DFT results

GeTe [Pnma, no. 62] was studied in r2SCAN+D4, where its energy of formation equals -0.02 eV/atom. In experiments on GeTe (R3m), the formation enthalpy is -7.8 kcal/mol, or -0.169 eV/atom (298 K).